First-principles data

crystal, symmetry, functional, remark, highest optical phonon frequency at Γ [cm^-1]
LiIBr₂, P6₃/mmc, SevenNet-l3i5 (machine-learned potential), without LO-TO splitting, 216